Calculated properties

LAK on r²SCAN geometries predicts that a Zn atom (bonded to 4 O; 2.64 Å from the defect) at an O vacancy holding one H (charge -1; as H on metal; the missing O was bonded to 2 In and 1 Ga; nearest metals Ga at 1.5 Å, In at 1.8 Å, In at 2.3 Å, Zn at 3.1 Å and Zn at 3.2 Å) in amorphous phase of InGaZnO₄ (3 K/ps quench) (remark: such values missed their lab check; a learned potential made the glass; it may ionize in a larger cell; metals trap two of the electrons, and in HSE06 such forms are almost never as stable as charge +1) has a quadrupole coupling C_Q of ⁶⁷Zn of -21.5 MHz.